At the PBE level, ordered GeTe0.5S0.5 (Pc, no. 7) shows a volume of 25.2 Å³ per atom.

According to r²SCAN, AlBe4Co (F-43m, no. 216) has a volume of 8.7 Å³ per atom.